Simulation summary

Compound, System, Method, Remark, Result
the aqueous cleavage of the Si-O bond of SiF3-OSi(OH)F2 (a cluster model of SiO2) by acid hydrolysis with H3O⁺, "3 further explicit waters, etchant at 1 mol/L, associative path", PBE0-D3(BJ)/SMD//B3LYP-D4, "this method missed its lab check; probably too high, as the hydronium must stay beside the bond", "Gibbs energy of the reactant complex relative to the separated reactants (25 °C) 28.9 kJ/mol; Gibbs energy of the first transition state relative to the separated reactants (Si-O forms, 25 °C) 52.6 kJ/mol; Gibbs energy of the intermediate relative to the separated reactants (adduct, 25 °C) 40.2 kJ/mol; Gibbs energy of the second transition state relative to the separated reactants (Si-O breaks and 2 H transfers, 25 °C) 70.6 kJ/mol; Gibbs energy of the product complex relative to the separated reactants (25 °C) 48.9 kJ/mol"
water-induced Si–O bond rupture in the HSQ model compound SiH2(OSiH3)–OSiH3 in aqueous media, "associative mechanism, in pure water, 3 extra water molecules treated explicitly", r2SCAN-D4/SMD//B3LYP-D4, this method missed its lab check, "Gibbs energy of the reactant complex relative to the separated reactants (25 °C) 24.4 kJ/mol; Gibbs energy of the first intermediate relative to the separated reactants (adduct, 25 °C) 44.4 kJ/mol; Gibbs energy of the second transition state relative to the separated reactants (H transfer, 25 °C) 62.1 kJ/mol; Gibbs energy of the second intermediate relative to the separated reactants (adduct, 25 °C) 62.3 kJ/mol; Gibbs energy of the product complex relative to the separated reactants (25 °C) 25.4 kJ/mol"
aqueous cleavage of the Si-O bond of SiF3-OSO2OH (a cluster model of SiO2 in sulfuric acid) by OH⁻, "microsolvated by 3 extra waters, 1 mol/L etchant, associative route", PBE0-D3(BJ)/SMD//B3LYP-D4, this method missed its lab check, "Gibbs energy of the reactant complex relative to the separated reactants (25 °C) -132.1 kJ/mol; Gibbs energy of the first intermediate relative to the separated reactants (adduct, 25 °C) -164.9 kJ/mol; Gibbs energy of the second transition state relative to the separated reactants (H transfer, 25 °C) -153.9 kJ/mol; Gibbs energy of the second intermediate relative to the separated reactants (adduct, 25 °C) -176.2 kJ/mol; Gibbs energy of the third transition state relative to the separated reactants (Si-O breaks, 25 °C) -156.3 kJ/mol; Gibbs energy of the product complex relative to the separated reactants (25 °C) -179.5 kJ/mol"
"aqueous Si(OH)3-CH2SiH3 + H3PO4 reaction (Si-C cleavage, SiC or SiCO cluster model)", "dissociative mechanism, 3 additional explicit waters, etchant concentration 1 mol/L", PBE0-D3(BJ)/SMD//B3LYP-D4, this method missed its lab check, "Gibbs energy of the reactant complex relative to the separated reactants (25 °C) 17.5 kJ/mol; Gibbs energy of the first intermediate relative to the separated reactants (with the bond whole, 25 °C) 136.6 kJ/mol; Gibbs energy of the second intermediate relative to the separated reactants (with the bond broken and nothing in its place, 25 °C) 116.9 kJ/mol; Gibbs energy of the third intermediate relative to the separated reactants (with the bond broken and nothing in its place, 25 °C) 116.3 kJ/mol; Gibbs energy of the fourth transition state relative to the separated reactants (Si-O forms, 25 °C) 129.3 kJ/mol; Gibbs energy of the product complex relative to the separated reactants (25 °C) -59.8 kJ/mol"
water-induced Si–O bond rupture facilitated by aqueous H3PO4 in the organosilicate low-k model compound Si(CH3)2(OH)-OSiH3, "microsolvated by 3 extra waters, 1 mol/L etchant, associative route", ωB97M-V/C-PCM//B3LYP-D4, this method missed its lab check, "Gibbs energy of the reactant complex relative to the separated reactants (25 °C) 28.2 kJ/mol; Gibbs energy of the first transition state relative to the separated reactants (Si-O forms and 2 H transfers, 25 °C) 107.0 kJ/mol; Gibbs energy of the intermediate relative to the separated reactants (adduct, 25 °C) 104.7 kJ/mol; Gibbs energy of the second transition state relative to the separated reactants (Si-O breaks and H transfer, 25 °C) 104.0 kJ/mol; Gibbs energy of the product complex relative to the separated reactants (25 °C) 20.9 kJ/mol"
"aqueous SiF3-CH2SiH3 + H2O reaction (Si–C cleavage, cluster model of SiC or SiCO)", "associative mechanism, in pure water, 3 extra water molecules treated explicitly", DLPNO-CCSD(T)/CBS//B3LYP-D4 plus ωB97M-V/SMD solvation, this method missed its lab check, "Gibbs energy of the reactant complex relative to the separated reactants (25 °C) 22.7 kJ/mol; Gibbs energy of the first transition state relative to the separated reactants (Si-O forms, 25 °C) 40.3 kJ/mol; Gibbs energy of the first intermediate relative to the separated reactants (adduct, 25 °C) 31.4 kJ/mol; Gibbs energy of the second transition state relative to the separated reactants (H transfer, 25 °C) 41.1 kJ/mol; Gibbs energy of the second intermediate relative to the separated reactants (adduct, 25 °C) 35.7 kJ/mol; Gibbs energy of the third transition state relative to the separated reactants (Si-C breaks and H transfer, 25 °C) 164.6 kJ/mol"
aqueous-phase Ge–H bond breaking induced by OH⁻ in the GeH(SiH3)(OH)–H cluster representing SiGe, "microsolvated by 3 extra waters, 1 mol/L etchant, associative route", PBE0-D3(BJ)/SMD//B3LYP-D4, this method missed its lab check, "Gibbs energy of the reactant complex relative to the separated reactants (25 °C) 9.8 kJ/mol; Gibbs energy of the first transition state relative to the separated reactants (Ge-O forms and H transfer, 25 °C) 41.4 kJ/mol; Gibbs energy of the first intermediate relative to the separated reactants (adduct, 25 °C) 35.9 kJ/mol; Gibbs energy of the second intermediate relative to the separated reactants (with the bond broken and a new group on the center, 25 °C) 82.3 kJ/mol; Gibbs energy of the third transition state relative to the separated reactants (H transfer, 25 °C) 86.7 kJ/mol; Gibbs energy of the product complex relative to the separated reactants (25 °C) 10.5 kJ/mol"
aqueous cleavage of the Si-O bond of Si(OH)3-OCH3 (a cluster model of deposited SiO2) by HF, "microsolvated by 3 extra waters, 1 mol/L etchant, associative route", LC-ωPBE-D3(BJ)/SMD//B3LYP-D4, this method missed its lab check, "Gibbs energy of the reactant complex relative to the separated reactants (25 °C) 15.4 kJ/mol; Gibbs energy of the first transition state relative to the separated reactants (Si-F forms, 25 °C) 68.1 kJ/mol; Gibbs energy of the first intermediate relative to the separated reactants (adduct, 25 °C) 39.5 kJ/mol; Gibbs energy of the second transition state relative to the separated reactants (2 H transfers, 25 °C) 45.2 kJ/mol; Gibbs energy of the second intermediate relative to the separated reactants (adduct, 25 °C) 21.7 kJ/mol; Gibbs energy of the third transition state relative to the separated reactants (Si-O breaks, 25 °C) 26.4 kJ/mol"
"rupture of the Si–N linkage of the Si(OH)2-NH moiety in a ring-shaped silicon nitride model cluster, Si(OH)2NH(SiH2NH)3, by the HF2⁻ ion in water", "microsolvated by 3 extra waters, 1 mol/L etchant, associative route", LC-ωPBE-D3(BJ)/SMD//B3LYP-D4, this method missed its lab check, "Gibbs energy of the reactant complex relative to the separated reactants (25 °C) 19.0 kJ/mol; Gibbs energy of the first transition state relative to the separated reactants (Si-F forms, 25 °C) 48.1 kJ/mol; Gibbs energy of the first intermediate relative to the separated reactants (adduct, 25 °C) 35.5 kJ/mol; Gibbs energy of the second transition state relative to the separated reactants (2 H transfers, 25 °C) 59.1 kJ/mol; Gibbs energy of the second intermediate relative to the separated reactants (adduct, 25 °C) 16.1 kJ/mol; Gibbs energy of the third intermediate relative to the separated reactants (adduct, 25 °C) 26.1 kJ/mol"
Si–N bond-breaking reaction between OH⁻ and a cluster mimicking silicon nitride (Si(NH2)F2-NHSiH3) under aqueous conditions, "microsolvated by 3 extra waters, 1 mol/L etchant, associative route", DLPNO-CCSD(T)/CBS//B3LYP-D4 plus ωB97M-V/SMD solvation, this method missed its lab check, "Gibbs energy of the reactant complex relative to the separated reactants (25 °C) 27.1 kJ/mol; Gibbs energy of the first transition state relative to the separated reactants (Si-O forms and H transfer, 25 °C) 48.9 kJ/mol; Gibbs energy of the first intermediate relative to the separated reactants (adduct, 25 °C) -41.7 kJ/mol; Gibbs energy of the second transition state relative to the separated reactants (H transfer, 25 °C) 11.9 kJ/mol; Gibbs energy of the second intermediate relative to the separated reactants (adduct, 25 °C) 10.7 kJ/mol; Gibbs energy of the third transition state relative to the separated reactants (Si-N breaks and H transfer, 25 °C) 13.4 kJ/mol"
the aqueous cleavage of the Si-O bond of Si(NHSiH3)2(OH)-OSiH3 (a cluster model of silicon oxynitride) by H3PO4, "3 further explicit waters, etchant at 1 mol/L, associative path", r2SCAN-D4/SMD//B3LYP-D4, this method missed its lab check, "Gibbs energy of the reactant complex relative to the separated reactants (25 °C) 8.4 kJ/mol; Gibbs energy of the first transition state relative to the separated reactants (Si-O forms, 25 °C) 44.0 kJ/mol; Gibbs energy of the first intermediate relative to the separated reactants (adduct, 25 °C) 8.1 kJ/mol; Gibbs energy of the second transition state relative to the separated reactants (H transfer, 25 °C) 16.4 kJ/mol; Gibbs energy of the second intermediate relative to the separated reactants (adduct, 25 °C) -0.5 kJ/mol; Gibbs energy of the third transition state relative to the separated reactants (Si-O forms, 25 °C) 40.4 kJ/mol"
"Si(OH)3–OSiF3 + H2O (aqueous Si–O cleavage assisted by H3PO4, SiO2 cluster model)", "microsolvated by 3 extra waters, 1 mol/L etchant, associative route", PBE0-D3(BJ)/SMD//B3LYP-D4, this method missed its lab check, "Gibbs energy of the reactant complex relative to the separated reactants (25 °C) 5.2 kJ/mol; Gibbs energy of the first transition state relative to the separated reactants (Si-O forms, 25 °C) 52.3 kJ/mol; Gibbs energy of the first intermediate relative to the separated reactants (adduct, 25 °C) 49.1 kJ/mol; Gibbs energy of the second intermediate relative to the separated reactants (adduct, 25 °C) 55.3 kJ/mol; Gibbs energy of the third transition state relative to the separated reactants (Si-O breaks and H transfer, 25 °C) 76.4 kJ/mol; Gibbs energy of the product complex relative to the separated reactants (25 °C) 26.1 kJ/mol"
NH2O⁻ attack on a Si(OH)2F-OSiH3 cluster representing SiO2 with Si–O bond rupture in aqueous medium, "microsolvated by 3 extra waters, 1 mol/L etchant, associative route", ωB97M-V/SMD//B3LYP-D4, this method missed its lab check, "Gibbs energy of the reactant complex relative to the separated reactants (25 °C) -42.0 kJ/mol; Gibbs energy of the first transition state relative to the separated reactants (Si-O forms, 25 °C) -4.4 kJ/mol; Gibbs energy of the intermediate relative to the separated reactants (adduct, 25 °C) -35.2 kJ/mol; Gibbs energy of the second transition state relative to the separated reactants (Si-O breaks, 25 °C) 20.8 kJ/mol; Gibbs energy of the product complex relative to the separated reactants (25 °C) -15.0 kJ/mol"
Si–H bond scission by HF(aq) in the Si(GeH3)2F–H cluster model of SiGe, "microsolvated by 3 extra waters, 1 mol/L etchant, associative route", PBE0-D3(BJ)/SMD//B3LYP-D4, this method missed its lab check, "Gibbs energy of the reactant complex relative to the separated reactants (25 °C) 27.7 kJ/mol; Gibbs energy of the first transition state relative to the separated reactants (Si-F forms and H transfer, 25 °C) 30.8 kJ/mol; Gibbs energy of the intermediate relative to the separated reactants (adduct, 25 °C) 29.1 kJ/mol; Gibbs energy of the second transition state relative to the separated reactants (Si-H breaks and H transfer, 25 °C) 58.6 kJ/mol; Gibbs energy of the product complex relative to the separated reactants (25 °C) -41.8 kJ/mol"
the aqueous oxidation of the Si-Sn bond of SiH3-SnH3 (a cluster model of SiGeSn) by H2O2, "3 further explicit waters, etchant at 1 mol/L, multistep oxidation", ωB97M-V/SMD//B3LYP-D4, this method missed its lab check, "Gibbs energy of the reactant complex relative to the separated reactants (25 °C) 31.4 kJ/mol; Gibbs energy of the first transition state relative to the separated reactants (Si-O forms, Si-Sn breaks and H transfer, 25 °C) 99.1 kJ/mol; Gibbs energy of the intermediate relative to the separated reactants (with the bond broken and a new group on the center, 25 °C) 81.6 kJ/mol; Gibbs energy of the second transition state relative to the separated reactants (Sn-O forms, O-O breaks and 2 H transfers, 25 °C) 120.3 kJ/mol; Gibbs energy of the product complex relative to the separated reactants (25 °C) -409.7 kJ/mol"
Si–O bond cleavage by aqueous OH⁻ in the low-k organosilicate cluster model Si(CH3)2(OH)-OSi(OH)3, "microsolvated by 3 extra waters, 1 mol/L etchant, associative route", ωB97M-V/SMD//B3LYP-D4, this method missed its lab check, "Gibbs energy of the reactant complex relative to the separated reactants (25 °C) -24.4 kJ/mol; Gibbs energy of the first transition state relative to the separated reactants (Si-O forms, 25 °C) 49.8 kJ/mol; Gibbs energy of the intermediate relative to the separated reactants (adduct, 25 °C) 40.9 kJ/mol; Gibbs energy of the second transition state relative to the separated reactants (Si-O breaks, 25 °C) 52.7 kJ/mol; Gibbs energy of the product complex relative to the separated reactants (25 °C) -3.6 kJ/mol"
the aqueous cleavage of the B-N bond of B(OH)2-NHBH2 (a cluster model of boron nitride) by HF2⁻, "3 further explicit waters, etchant at 1 mol/L, associative path", LC-ωPBE-D3(BJ)/SMD//B3LYP-D4, this method missed its lab check, "Gibbs energy of the reactant complex relative to the separated reactants (25 °C) 21.6 kJ/mol; Gibbs energy of the first transition state relative to the separated reactants (B-F forms, 25 °C) 56.3 kJ/mol; Gibbs energy of the first intermediate relative to the separated reactants (adduct, 25 °C) 31.7 kJ/mol; Gibbs energy of the second transition state relative to the separated reactants (H transfer, 25 °C) 66.8 kJ/mol; Gibbs energy of the second intermediate relative to the separated reactants (adduct, 25 °C) 63.6 kJ/mol; Gibbs energy of the product complex relative to the separated reactants (25 °C) -22.6 kJ/mol"
the aqueous cleavage of the Sc-O bond of ScF2(H2O)-OSc(OH)2(H2O) (a cluster model of Sc2O3) by HF, "3 further explicit waters, etchant at 1 mol/L, a path on which the metal first binds the new group", ωB97M-V/SMD//B3LYP-D4, "this method missed its lab check; includes the metal's uptake of water; the metal may hold too few waters; forms with a further bridge, which can be much lower, were left out", "Gibbs energy of the reactant complex relative to the separated reactants (25 °C) -74.6 kJ/mol; Gibbs energy of the first transition state relative to the separated reactants (Sc-F forms, 25 °C) -59.2 kJ/mol; Gibbs energy of the intermediate relative to the separated reactants (with the bond whole and a new group other than water on the metal, 25 °C) -126.2 kJ/mol; Gibbs energy of the product complex relative to the separated reactants (25 °C) -73.3 kJ/mol"
the aqueous oxidation of the Ge-Ge bond of Ge(GeH3)(SiH3)(OH)-GeH3 (a cluster model of SiGe) by peracetic acid, "3 further explicit waters, etchant at 1 mol/L, one-step oxidation", r2SCAN-D4/SMD//B3LYP-D4, this method missed its lab check, "Gibbs energy of the reactant complex relative to the separated reactants (25 °C) 16.0 kJ/mol; Gibbs energy of the transition state relative to the separated reactants (3 Ge-O bonds form, Ge-Ge breaks and O-O breaks, 25 °C) 74.0 kJ/mol; Gibbs energy of the product complex relative to the separated reactants (25 °C) -345.7 kJ/mol"
"Ti(OH)3-OTi(OH)3 + NH2OH(aq) (Ti–O cleavage, attack via the etchant's O, TiO2 cluster model)", "1 M etchant, +3 explicit H2O, direct reaction, no adduct formed", ωB97M-V/C-PCM//B3LYP-D4, "this method missed its lab check; includes the metal's uptake of water; the metal may hold too few waters; forms with a further bridge, which can be much lower, were left out", Gibbs energy of the reactant complex relative to the separated reactants (25 °C) 0.7 kJ/mol; Gibbs energy of the product complex relative to the separated reactants (25 °C) 43.9 kJ/mol
Si–C bond cleavage by aqueous OH⁻ in the low-k organosilicate cluster model Si(CH3)2(OH)-CH3, "1 M etchant, +3 explicit H2O, direct reaction, no adduct formed", LC-ωPBE-D3(BJ)/SMD//B3LYP-D4, this method missed its lab check, "Gibbs energy of the reactant complex relative to the separated reactants (25 °C) 10.5 kJ/mol; Gibbs energy of the transition state relative to the separated reactants (Si-O forms, Si-C breaks and H transfer, 25 °C) 161.8 kJ/mol; Gibbs energy of the product complex relative to the separated reactants (25 °C) -86.1 kJ/mol"
the aqueous cleavage of the Si-Cl bond of Si(SiH3)3-Cl (a cluster model of silicon after a halogen's etch) by HF, "3 further explicit waters, etchant at 1 mol/L, associative path", DLPNO-CCSD(T)/CBS//B3LYP-D4 plus ωB97M-V/SMD solvation, this method missed its lab check, "Gibbs energy of the reactant complex relative to the separated reactants (25 °C) 31.9 kJ/mol; Gibbs energy of the first transition state relative to the separated reactants (Si-F forms, 25 °C) 42.1 kJ/mol; Gibbs energy of the intermediate relative to the separated reactants (adduct, 25 °C) 30.9 kJ/mol; Gibbs energy of the product complex relative to the separated reactants (25 °C) 8.1 kJ/mol"
hydrolysis of the Si–O bond in the SiO2 cluster model Si(OH)F2-OSi(OH)3 by H2O in aqueous solution, "associative mechanism, in pure water, 3 extra water molecules treated explicitly", ωB97M-V/C-PCM//B3LYP-D4, this method missed its lab check, "Gibbs energy of the reactant complex relative to the separated reactants (25 °C) -3.2 kJ/mol; Gibbs energy of the first transition state relative to the separated reactants (Si-O forms, 25 °C) 26.8 kJ/mol; Gibbs energy of the first intermediate relative to the separated reactants (adduct, 25 °C) 23.0 kJ/mol; Gibbs energy of the second transition state relative to the separated reactants (H transfer, 25 °C) 31.4 kJ/mol; Gibbs energy of the second intermediate relative to the separated reactants (adduct, 25 °C) 36.1 kJ/mol; Gibbs energy of the third transition state relative to the separated reactants (H transfer, 25 °C) 39.6 kJ/mol"
the aqueous oxidation of the Si-Ge bond of SiH2F-GeH3 (a cluster model of SiGe) by HO2⁻, "3 further explicit waters, etchant at 1 mol/L, multistep oxidation", ωB97M-V/C-PCM//B3LYP-D4, this method missed its lab check, "Gibbs energy of the reactant complex relative to the separated reactants (25 °C) 32.5 kJ/mol; Gibbs energy of the intermediate relative to the separated reactants (adduct, 25 °C) -48.0 kJ/mol; Gibbs energy of the second transition state relative to the separated reactants (Ge-O forms, Si-Ge breaks and O-O breaks, 25 °C) -10.7 kJ/mol; Gibbs energy of the product complex relative to the separated reactants (25 °C) -479.0 kJ/mol"
"Ga(OH)2(H2O)-OGa(OH)2(H2O) + NH2OH(aq) (Ga–O cleavage, attack via the etchant's O, Ga2O3 cluster model)", "explicit solvation by 3 further H2O, 1 mol dm⁻³ etchant, mechanism in which the metal first coordinates the new ligand", PBE0-D3(BJ)/SMD//B3LYP-D4, "this method missed its lab check; includes the metal's uptake of water; the metal may hold too few waters; forms with a further bridge, which can be much lower, were left out", "Gibbs energy of the reactant complex relative to the separated reactants (25 °C) -20.6 kJ/mol; Gibbs energy of the first transition state relative to the separated reactants (Ga-O forms and H transfer, 25 °C) 20.4 kJ/mol; Gibbs energy of the first intermediate relative to the separated reactants (with the bond whole and a new group other than water on the metal, 25 °C) 0.4 kJ/mol; Gibbs energy of the second transition state relative to the separated reactants (2 H transfers, 25 °C) 8.1 kJ/mol; Gibbs energy of the second intermediate relative to the separated reactants (with the bond whole and a new group other than water on the metal, 25 °C) -19.1 kJ/mol; Gibbs energy of the third transition state relative to the separated reactants (Ga-O breaks, 25 °C) 9.1 kJ/mol"
H3PO4-mediated In–P bond scission in the InP model cluster InCl2(H2O)-PH2 in water, "explicit solvation by 3 further H2O, 1 mol dm⁻³ etchant, mechanism in which the metal first coordinates the new ligand", r2SCAN-D4/SMD//B3LYP-D4, this method missed its lab check; includes the metal's uptake of water; the metal may hold too few waters, "Gibbs energy of the reactant complex relative to the separated reactants (25 °C) 11.1 kJ/mol; Gibbs energy of the first transition state relative to the separated reactants (In-O forms, 25 °C) 23.9 kJ/mol; Gibbs energy of the first intermediate relative to the separated reactants (with the bond whole and a new group other than water on the metal, 25 °C) -12.8 kJ/mol; Gibbs energy of the second transition state relative to the separated reactants (2 H transfers, 25 °C) 35.3 kJ/mol; Gibbs energy of the second intermediate relative to the separated reactants (with the bond whole and a new group other than water on the metal, 25 °C) -17.2 kJ/mol; Gibbs energy of the third transition state relative to the separated reactants (In-P breaks, 25 °C) 10.5 kJ/mol"
Si–H bond cleavage in SiF3-H by HF in aqueous solution, "microsolvated by 3 extra waters, 1 mol/L etchant, associative route", ωB97M-V/SMD//B3LYP-D4, this method missed its lab check, "Gibbs energy of the reactant complex relative to the separated reactants (25 °C) 28.6 kJ/mol; Gibbs energy of the first intermediate relative to the separated reactants (adduct, 25 °C) -1.0 kJ/mol; Gibbs energy of the second transition state relative to the separated reactants (Si-O forms, 25 °C) 24.6 kJ/mol; Gibbs energy of the second intermediate relative to the separated reactants (adduct, 25 °C) 19.1 kJ/mol; Gibbs energy of the third transition state relative to the separated reactants (Si-H breaks and H transfer, 25 °C) 47.3 kJ/mol; Gibbs energy of the product complex relative to the separated reactants (25 °C) -82.7 kJ/mol"
aqueous-phase reaction of H3PO4 with Ge(GeH3)3–OH (germanium cluster model) that breaks the Ge–O bond, "microsolvated by 3 extra waters, 1 mol/L etchant, associative route", r2SCAN-D4/SMD//B3LYP-D4, this method missed its lab check, "Gibbs energy of the reactant complex relative to the separated reactants (25 °C) 9.7 kJ/mol; Gibbs energy of the intermediate relative to the separated reactants (adduct, 25 °C) 31.4 kJ/mol; Gibbs energy of the second transition state relative to the separated reactants (Ge-O breaks, 25 °C) 39.4 kJ/mol; Gibbs energy of the product complex relative to the separated reactants (25 °C) -6.4 kJ/mol"
Si–N bond rupture upon H3PO4 attack on the silicon nitride model compound Si(OH)3-N(SiH3)2 in aqueous media, "microsolvated by 3 extra waters, 1 mol/L etchant, associative route", LC-ωPBE-D3(BJ)/SMD//B3LYP-D4, this method missed its lab check, "Gibbs energy of the reactant complex relative to the separated reactants (25 °C) 33.0 kJ/mol; Gibbs energy of the first transition state relative to the separated reactants (Si-O forms, 25 °C) 75.2 kJ/mol; Gibbs energy of the intermediate relative to the separated reactants (adduct, 25 °C) 31.2 kJ/mol; Gibbs energy of the second transition state relative to the separated reactants (Si-N breaks, 25 °C) 34.8 kJ/mol; Gibbs energy of the product complex relative to the separated reactants (25 °C) -4.2 kJ/mol"
aqueous cleavage of the B-O bond of B(OH)2-OPO(OH)2 (a cluster model of borophosphosilicate glass) by HF, "microsolvated by 3 extra waters, 1 mol/L etchant, associative route", ωB97M-V/SMD//B3LYP-D4, this method missed its lab check, "Gibbs energy of the reactant complex relative to the separated reactants (25 °C) -2.9 kJ/mol; Gibbs energy of the first transition state relative to the separated reactants (B-F forms and H transfer, 25 °C) 28.0 kJ/mol; Gibbs energy of the intermediate relative to the separated reactants (adduct, 25 °C) -14.9 kJ/mol; Gibbs energy of the second transition state relative to the separated reactants (B-O breaks, 25 °C) -0.1 kJ/mol; Gibbs energy of the product complex relative to the separated reactants (25 °C) -14.3 kJ/mol"
Si–N bond rupture upon NH3 attack on the silicon nitride model compound Si(NH2)2F-NHSiH3 in aqueous media, "microsolvated by 3 extra waters, 1 mol/L etchant, associative route", ωB97M-V/SMD//B3LYP-D4, this method missed its lab check, "Gibbs energy of the reactant complex relative to the separated reactants (25 °C) 28.4 kJ/mol; Gibbs energy of the first intermediate relative to the separated reactants (adduct, 25 °C) 27.1 kJ/mol; Gibbs energy of the second transition state relative to the separated reactants (H transfer, 25 °C) 27.5 kJ/mol; Gibbs energy of the second intermediate relative to the separated reactants (adduct, 25 °C) -17.4 kJ/mol; Gibbs energy of the third transition state relative to the separated reactants (Si-N forms, 25 °C) 47.2 kJ/mol; Gibbs energy of the third intermediate relative to the separated reactants (adduct, 25 °C) 33.2 kJ/mol"
HF-mediated W–O bond scission in the WO3 model cluster WO2(OH)-OWO2OH in water, "explicit solvation by 3 further H2O, 1 mol dm⁻³ etchant, mechanism in which the metal first coordinates the new ligand", PBE0-D3(BJ)/SMD//B3LYP-D4, "this method missed its lab check; includes the metal's uptake of water; the metal may hold too few waters; forms with a further bridge, which can be much lower, were left out", "Gibbs energy of the reactant complex relative to the separated reactants (25 °C) -9.6 kJ/mol; Gibbs energy of the intermediate relative to the separated reactants (with the bond whole and a new group other than water on the metal, 25 °C) -42.0 kJ/mol; Gibbs energy of the second transition state relative to the separated reactants (W-O breaks, 25 °C) -0.6 kJ/mol; Gibbs energy of the product complex relative to the separated reactants (25 °C) -9.0 kJ/mol"